Simulation summary

Within BEEF-vdW, a substitutional Fe impurity at the Rh site (site 1 of 2) in Rh₂Mo (Pnma) (site fraction 1/16) (remark: doubtful: it includes the strain energy of another functional's geometry) is found to have a substitution energy of 0.71 eV.
Within HSE06, a substitutional Sn impurity at the Ag site in monoclinic Ag₂CO₃ (site fraction 1/12) (remark: doubtful: it relaxed to a cell whose proportions differ from the given one's by over 8%) is found to have a substitution energy of -0.06 eV.
A substitutional Re impurity at the Ge site in lithium niobate-type ZnGeO₃ (site fraction 1/8) was studied in HSE06, where its substitution energy equals 1.19 eV.
A substitutional Cr impurity at the Mg site in zincblende MgSe (F4̄3m) (site fraction 1/27) was studied in PBEsol, where its substitution energy equals 3.05 eV.
A substitutional Si impurity at the Ru site in orthorhombic RuB₂ (site fraction 1/8) was studied in HSE06, where its substitution energy equals 3.44 eV.
Within BEEF-vdW, a substitutional In impurity at the Ge site in Ru₄GeSi₃ (P4/mmm) (site fraction 1/4) (remark: doubtful: it includes the strain energy of another functional's geometry) is found to have a substitution energy of 1.05 eV.
Within HSE06, S substituting for Se (site 2 of 2) in NaCrSe2 (R3m) (1 in 14) (remark: doubtful: it includes the strain energy of another functional's geometry) is found to have a substitution energy of -0.20 eV.
Within PBEsol, Mo substituting for Mn (site 1 of 2) in MgMn5O8 (I-4m2) (1 in 10) (remark: not the ground state; doubtful: the cells may be in different spin or electronic states, so their differences needn't come from the stated change) is found to have a substitution energy of 1.35 eV.
Within PET-OMat-S (machine-learned potential), a substitutional Gd impurity at the Mo site in A15 Mo₃Si (site fraction 1/24) is found to have a substitution energy of 2.50 eV.
A substitutional As impurity at the Ge site (next to 4 Pt) in NiPt₃Ti₄Ge₄ (Amm2) (site fraction 1/8) was studied in r2SCAN+SOC, where its substitution energy equals 0.56 eV.
A substitutional Ge impurity at the As site in BiTl₂AsTe₄ (P2/m) (site fraction 1/4) was studied in MACE-MPA-0 (machine-learned potential), where its substitution energy equals -0.24 eV.
Within BEEF-vdW, Mn substituting for Nb in Nb3Ir (Pm-3n) (1 in 24) (remark: doubtful: it includes the strain energy of another functional's geometry) is found to have a substitution energy of 0.58 eV.